Computed values

[the study of doping limits (r²SCAN, against HSE06's band edges)] Cu2CdSnTeS3 (space group Cm): n-type doping limit below the conduction band minimum = 0.16 eV, p-type pinning level E_pin − E_VBM = 0.15 eV
[the study of doping limits (r²SCAN+rVV10, against HSE06's band edges)] CuSbS (space group Pnma): n-type doping limit below the conduction band minimum = -0.07 eV, p-type pinning level E_pin − E_VBM = -0.88 eV, lesser of the p-type doping limit above EV and the n-type doping limit below EC = -0.88 eV
[the study of doping limits (r²SCAN, against HSE06's band edges)] chalcopyrite BeSnAs2: n-type doping limit below the conduction band minimum = 0.08 eV, p-type pinning level E_pin − E_VBM = -0.36 eV, lesser of the p-type doping limit above EV and the n-type doping limit below EC = -0.36 eV
[the study of doping limits (r²SCAN, against HSE06's band edges)] Zn3Te2Se (space group Cc): n-type doping limit below the conduction band minimum = 0.17 eV, p-type pinning level E_pin − E_VBM = -0.49 eV
[the study of doping limits (r²SCAN, against HSE06's band edges)] Al10Ge2O19 (space group Cmc2_1): n-type doping limit below the conduction band minimum = 2.24 eV, p-type pinning level E_pin − E_VBM = 2.16 eV
[the study of doping limits (r²SCAN, against HSE06's band edges)] BaGe7P10 (space group P1): n-type doping limit below the conduction band minimum = 0.03 eV
[the study of doping limits (r²SCAN, against HSE06's band edges)] ordered Mg0.25Cd0.75S (space group P-43m): n-type doping limit below the conduction band minimum = -0.67 eV, p-type pinning level E_pin − E_VBM = 0.24 eV
[the study of doping limits (r²SCAN, against HSE06's band edges)] MgZn2Te3 (space group Cc): n-type doping limit below the conduction band minimum = 0.38 eV, p-type pinning level E_pin − E_VBM = -0.23 eV, larger of the n-type and p-type doping limits = 0.38 eV
[the study of doping limits (r²SCAN, against HSE06's band edges)] PbSnTeSe (space group R3m): n-type doping limit below the conduction band minimum = 0.18 eV, p-type pinning level E_pin − E_VBM = -0.44 eV
[the study of doping limits (r²SCAN+rVV10, against HSE06's band edges)] CuIn3Sb2Te2 (space group Cmm2): n-type doping limit below the conduction band minimum = 0.118 eV
[the study of doping limits (r²SCAN+rVV10, against HSE06's band edges)] Mg2ZnTe3 (space group Cc): n-type doping limit below the conduction band minimum = 0.46 eV, p-type pinning level E_pin − E_VBM = 0.06 eV
[the study of doping limits (r²SCAN, against HSE06's band edges)] LaIn3S6 (space group P2_1/m): n-type doping limit below the conduction band minimum = -0.04 eV